Computed values

- cubic RuAl (ruthenium monoaluminide) (space group Pm-3m), vanadium diffusing by the vacancy mechanism, from substitutional V on the Ru sublattice plus an Ru vacancy, the most stable pair having V on an Al site: PBEsol on r2SCAN geometries (remark: not checked against measurements; an upper bound; activation energies built on it missed their lab check) migration barrier in all three dimensions 2.23 eV, E_saddle,max (solute hops) − E_min (solute–vacancy pair) 1.88 eV
- cubic RuSi (ruthenium monosilicide) (space group Pm-3m), Ga diffusing by the vacancy mechanism, substituting for Ru, as a complex with a vacant Ru site: RPBE on r2SCAN geometries (remark: not checked against measurements; activation energies built on it missed their lab check) migration barrier in all three dimensions 3.23 eV, E_saddle,max (solute hops) − E_min (solute–vacancy pair) 3.23 eV